DFT results

formula & space group & system & functional & remark & surface energy per unit area [J m-2] \\
\hline
Y3PtAl3Ge2(10-10) surface & P-62m, no. 189 & 18.0 Å thick film & DFT-HSE06 & doubtful: it includes the strain energy of another functional's geometry & 1.0 \\